Computed values

* sodium triborate (NaB3O5) [Pna2_1, No. 33]: r2SCAN+SOC valence spin splitting 2 meV, conduction spin splitting 0.00 meV
* yttrium chloride (YCl4) [C2/m, No. 12]: r2SCAN+rVV10 formation energy -2.1 eV per atom
* Ba-Pt-Ga compound Ba2PtGa [P2_1/m, No. 11]: r2SCAN permittivity at 633 nm (ε1) -2.2, permittivity at 633 nm (ε2) 14
* titanium vanadium carbide (Ti3VC2) [Imma, No. 74]: r2SCAN bulk modulus 199 GPa